Calculated properties

formula	space group	system	method	remark	ε$_s$	experiment
Ba2SH2	P-3m1	-	GGA-PBEsol	-	10.9	-
Al$_2$SeSi	I-42d	-	GGA-PBEsol	doubtful	13.4	-
BeZn3Se4	Pm	+0.8% biaxial strain in the (010) plane	GGA-PBEsol	-	9.6	-
CdMg$_3$O$_4$	R-3m	-	r2SCAN meta-GGA	-	12.2	-
Br$_5$Li$_3$Tl$_2$	C2/m	-	GGA-PBEsol	-	14.6	-
ClFO$_6$Sc$_2$Te$_2$	Pm	-	GGA-PBEsol	-	10.9	-
AuAsO2	P21/m	-	r2SCAN meta-GGA	doubtful: it relaxed to a cell whose proportions differ from the given one's by over 8%	12.7	-
NaLiAu2Pb2Te4	P2	-	GGA-PBEsol	doubtful	27.4	-
O$_6$P$_2$Ra	P-31m	on the lattice of RaAs2O6	GGA-PBEsol	-	16.5	-
LaYTa2O8	P2	+2.4% biaxial strain in the (001) plane, other dimensions held	GGA-PBEsol	-	25.1	-
O$_2$Sr	Cmcm	+2% biaxial strain in the (001) plane	r2SCAN+D3(BJ)	-	6.6	-
AlGaN$_2$	R3m	+1% biaxial strain in the (10-10) plane	r2SCAN meta-GGA	-	9.0	-
CsH$_4$Pt$_2$Rb$_3$	Amm2	-	GGA-PBEsol	doubtful	9.8	-
CdLi$_2$O$_4$Ti	I-4	-	r2SCAN meta-GGA	-	8.0	-
Cs2PtCl2Br2	Pmm2	-3% biaxial strain in the (001) plane	r2SCAN meta-GGA	-	4.6	-
AuLa$_2$LiO$_2$Te$_2$	P-4m2	-	GGA-PBEsol	doubtful	20.7	-
CdLiNaO$_4$Ti	I-4	-3% biaxial strain in the (001) plane	r2SCAN meta-GGA	-	7.2	-
ORa	P6$_3$/mmc	-	r2SCAN meta-GGA	-	25.5	-
Be2ZnHgS4	P-42m	+1% biaxial strain in the (001) plane	r2SCAN meta-GGA	-	10.2	-
AlGa$_3$O$_4$	P1	-	GGA-PBEsol	-	7.9	-
Cu$_3$LaO$_6$Y$_2$	C2/m	-	r2SCAN meta-GGA	-	11.3	-
Ba$_3$Sn$_2$SrTe$_6$	Cm	-	GGA-PBEsol	-	25.7	-
F$_3$LiPb	R3m	-	GGA-PBEsol	-	47.7	-
LaNbO$_4$	I4$_1$/a	-	r2SCAN meta-GGA	-	16.8	LaNbO4 (C2/c): static permittivity 20 (ceramic, at microwave frequency)